Calculated properties

Q: What does r2SCAN+U give for KAgV2Te2O12 (space group P-3)?
A: The magnetic moment per atom is 0.00 μ_B/atom.

Task: estimate the DFT (r2SCAN) result for hexagonal YNb3O6 (yttrium niobium oxide) (space group P6322, no. 182).
Answer: ρ_calc 5.94 g/cc and cohesive energy per atom 7.01 eV/atom